Simulation summary

compound; symmetry; case; theory; remark; result
Ag1 Co2 Ni1; I4/mmm; lead atom occupying a silver lattice site, 1 in 9; r2SCAN; -; substitutional energy 0.28 eV
ramsdellite TiO2; Pnma; lutetium atom occupying a titanium lattice site, 1 in 8; PBEsol; doubtful: the moment doesn't fit the electron count, so bands are partly filled on this k-mesh; "total magnetization of the cell 0.688 Bohr magnetons; maximum local spin moment 0.130 Bohr magnetons"
I1 O1 Sc1; C2/m; -; HSE06+D3; -; V/N 22.7 Å³ per atom
Be1 Cd1 Se1 Te3 Zn2; Cm; -; LDA; doubtful: it includes the strain energy of another functional's geometry; formation energy referenced to the Cm phases of BeZn3SeTe3 and BeCd3SeTe3 10.46 meV per atom
PtCu2Al2; P3m1; -; HSE06; -; calculated electronic band gap 0.00 eV
S2 Se2 Sn1 Ti1 (110); Imm2; 10.2 Å film; HSE06; doubtful: this k-mesh is coarse for a metal; ionization potential (IP) 6.36 eV
La5Ge2Te; Fmmm; neutral Ge-on-Te antisite, 32-atom cell; r2SCAN; -; "average outward displacement of the defect's nearest neighbors -0.116 Å; maximum host-atom displacement Δr_max 0.406 Å"
Hf1 S6 Ta1 Zr1; Cm; -; rev-vdW-DF2; -; E_f -1.52 eV/atom
Ga2 In1 N4 Sc1 (010); C2/m; 7.8 Å film; HSE03; -; ionization potential (IP) 4.72 eV
I4 P3 Sb1 Zn4; Cm; -; rev-vdW-DF2; -; V/N 28.9 Å³ per atom
Ga1 Sb3 Sr3; P21/c; -; BLYP; doubtful: it includes the strain energy of another functional's geometry; E_f -0.93 eV/atom
Cu4 Ga3 Pt1 Y2; P-4m2; neutral platinum antisite on the gallium site (5-fold site), 30-atom cell, from the pure elements; r2SCAN+SOC; doubtful: it includes the strain energy of another functional's geometry; formation energy -0.14 eV
As2 Cu1 Na5; C2/m; -; HSE06; -; "absorption edge at α = 10 μm⁻¹ 2.231 eV; reflectivity at 589 nm 30.33 %; 589 nm refractive index 3.433; 589 nm extinction coefficient 0.243; 193 nm refractive index 1.123; 193 nm extinction coefficient 1.896"
Er1 I1 Se1; Pmmn; atomically thin sheet, 2 layers; rVV10; not the ground state; net magnetization 0.99 μB per atom
Co1 O6 Pb1 Ru1 (11-20); P312; 5.0 Å film; r2SCAN; -; net magnetization 0.33 μB per atom
TaV5Rh2; P-4m2; neutral Ta-on-Rh antisite, 32-atom cell, from the pure elements; BEEF-vdW; doubtful: it includes the strain energy of another functional's geometry; formation energy 1.63 eV
Cd4 Mg1 Se2 Te3; Cm; neutral cadmium vacancy (next to 4 Te), 30-atom cell; PBEsol; doubtful: the moment doesn't fit the electron count, so bands are partly filled on this k-mesh; "total magnetization of the cell 0.531 Bohr magnetons; maximum local spin moment 0.069 Bohr magnetons"
rosiaite-type MnSb2O6 (11-20); -; 5.2 Å film; PBEsol; doubtful; electron work function 5.80 eV
Ge1 La1 Ru1 Si2; I4mm; -; PBEsol; -; electronic DOS in a window of about ±0.4 eV centered on the Fermi energy 0.371 states/eV per atom
Au1 Pd4 Pt3; C2/m; -; r2SCAN; -; "unit-cell edge length a 8.825 Å; lattice constant b 3.935 Å; c lattice constant 7.903 Å"
Fe2 Ni7; P-31m; manganese atom occupying a nickel lattice site (next to 6 Fe and 6 Ni), 1 in 21; PBEsol; -; "electronic DOS in a window of about ±0.4 eV centered on the Fermi energy 1.219 states/eV per atom; spin polarization around the Fermi energy -38.38 %; total magnetization of the cell 29.9 Bohr magnetons; maximum local spin moment 2.475 Bohr magnetons"
Ca2Ni3CuSi2; P3m1; (11-20) surface, 4.0 Å film; HSE06; -; electronic DOS in a window of about ±0.2 eV centered on the Fermi energy 0.483 states/eV per atom
As2 Bi1 Hg4 K1; P4mm; -; MGGAC; -; electronic DOS in a window of about ±0.4 eV centered on the Fermi energy 0.301 states/eV per atom
Cd1 Pb4 S2 Te3; Cm; -; PET-OMat-S (machine-learned potential); -; E_f -0.41 eV/atom